Calculated properties

crystal	space group	case	functional	remark	result	measured
CaLa2Zn	P4/mmm	-	HSE03	-	density of states within about 0.4 eV of the Fermi level 0.922 states/eV per atom	-
SrNi2Si	Pmmn	neutral Si antisite on the Ni site, 32-atom cell	r2SCAN	-	density of states within about 0.4 eV of the Fermi level 0.463 states/eV per atom	-
CeCr2CSi2	P4/mmm	neutral Cr antisite on the Si site, 24-atom cell	r2SCAN	-	density of states within about 0.4 eV of the Fermi level 1.109 states/eV per atom	-
La2Co5B4	Fmmm	Rh replacing Co (site 2 of 3), 1 in 15	r2SCAN+rVV10	-	density of states within about 0.4 eV of the Fermi level 0.420 states/eV per atom	-
Heusler Co2MnGa	-	-	r2SCAN	-	density of states within about 0.4 eV of the Fermi level 0.785 states/eV per atom; spin polarisation near the Fermi level 10.19 %; largest spin moment on one atom 3.003 μB	ordered moment = 3 μB (L21, for Mn)
CrRh3	Pm-3m	Cd replacing Rh, 1 in 24	OFR2	-	density of states within about 0.4 eV of the Fermi level 1.065 states/eV per atom; spin polarisation near the Fermi level 25.68 %; net spin moment of the cell 13.23 μB; largest spin moment on one atom 2.510 μB	-
La2Cu2O5	Pbam	-	HSEsol	-	density of states within about 0.4 eV of the Fermi level 0.176 states/eV per atom	-
Ir4Co3Ru2	Imm2	-	PBEsol	-	density of states within about 0.4 eV of the Fermi level 1.194 states/eV per atom; energy of mixing from Ir4Co5 and Ir4Ru5 in the I4/mmm structure 33.35 meV/atom	-
Pt2CuAl3	P-4m2	Sn replacing Al (next to 4 Pt), 1 in 12	r2SCAN+rVV10	-	density of states within about 0.4 eV of the Fermi level 0.376 states/eV per atom	-
AuZn5	P-62m	Al replacing Zn (next to 3 Au and 9 Zn), 20% Al	HISS	-	density of states within about 0.4 eV of the Fermi level 0.120 states/eV per atom	-
Ti2PdIn	P4/mmm	-	WC	-	density of states within about 0.4 eV of the Fermi level 1.182 states/eV per atom	-
hexagonal Ni3In	-	-	WC	-	density of states within about 0.4 eV of the Fermi level 1.174 states/eV per atom; spin polarisation near the Fermi level -21.08 %; largest spin moment on one atom 0.177 μB	-
HfMn2Pt9	P4/mmm	neutral Pt vacancy (site 4 of 4), 24-atom cell	BLYP	-	density of states within about 0.4 eV of the Fermi level 0.693 states/eV per atom; spin polarisation near the Fermi level 25.18 %; net spin moment of the cell 16.82 μB; largest spin moment on one atom 3.776 μB	-
Sc3NbPd12	P4/mmm	neutral Pd vacancy (site 3 of 5), 32-atom cell	r2SCAN+D3(BJ)-ATM	-	density of states within about 0.4 eV of the Fermi level 0.342 states/eV per atom	-
IrZnIn2	P63/mmc	-	PBEsol	-	density of states within about 0.4 eV of the Fermi level 0.233 states/eV per atom	-
TaSn2PtSe8	P3m1	Ga replacing Sn (site 2 of 2), 12.5% Ga	HSE12s	-	density of states within about 0.4 eV of the Fermi level 0.222 states/eV per atom	-
Sr2CaPt4Ga3	C222	Au replacing Pt (site 3 of 3), 1 in 12	HSE03	-	density of states within about 0.4 eV of the Fermi level 0.408 states/eV per atom	-
Cu3Au-type PtNi3	-	Ca replacing Ni, 1 in 24	r2SCAN	-	density of states within about 0.4 eV of the Fermi level 1.100 states/eV per atom; spin polarisation near the Fermi level -69.55 %; largest spin moment on one atom 0.951 μB	-
cubic Laves phase GdIr2	-	-	r2SCAN+SOC	-	density of states within about 0.4 eV of the Fermi level 0.720 states/eV per atom; largest spin moment on one atom 6.809 μB; largest orbital moment on one atom, in size 0.052 μB	-
Y4BiAsTe2	P2/m	-	MGGAC	-	density of states within about 0.4 eV of the Fermi level 0.369 states/eV per atom	-
Ba8RhPtAg2	P2/m	neutral Rh antisite on the Ag site, 24-atom cell	r2SCAN+SOC	-	density of states within about 0.4 eV of the Fermi level 0.599 states/eV per atom	-
Ag3Cu3Sn2	P4mm	Al replacing Sn (next to 4 Ag and 8 Cu), 1 in 8	PBEsol	-	density of states within about 0.4 eV of the Fermi level 0.271 states/eV per atom	-
TaNb2WS8	P-6m2	-	r2SCAN+D3(BJ)	-	density of states within about 0.4 eV of the Fermi level 0.508 states/eV per atom	-
Ba2CaMgPt4Ga4	C2/m	-	r2SCAN	-	density of states within about 0.4 eV of the Fermi level 0.485 states/eV per atom	-
cubic BaMoO3	-	-	LDA	-	density of states within about 0.4 eV of the Fermi level 0.403 states/eV per atom	-
LaIr2Zn2B	P4/mmm	neutral Zn antisite on the B site, 24-atom cell	r2SCAN-L	-	density of states within about 0.4 eV of the Fermi level 0.334 states/eV per atom	-
Heusler FeCo2Ge	Fm-3m	-	vdW-DF2	-	density of states within about 0.4 eV of the Fermi level 1.202 states/eV per atom; spin polarisation near the Fermi level -64.49 %; largest spin moment on one atom 2.836 μB	-
Ru6IrAg	P4/mmm	neutral Ir vacancy, 32-atom cell	v2-sregTM	-	density of states within about 0.4 eV of the Fermi level 1.343 states/eV per atom	-
YAu2Al2	I4/mmm	neutral O interstitial, 25-atom cell	HSE06	-	density of states within about 0.4 eV of the Fermi level 0.371 states/eV per atom	-
Y2Ir4NiGa3	C222	Rh replacing Ir (site 1 of 3), 1 in 12	r2SCAN	-	density of states within about 0.4 eV of the Fermi level 0.617 states/eV per atom	-
YPtPdIn	P63mc	neutral Pd vacancy, 32-atom cell	vdW-DF3-opt1	-	density of states within about 0.4 eV of the Fermi level 0.551 states/eV per atom	-
NbW2Mo	F-43m	Ta replacing W (next to 4 Mo and 4 W), 1 in 16	HSE06	doubtful	density of states within about 0.4 eV of the Fermi level 0.414 states/eV per atom	-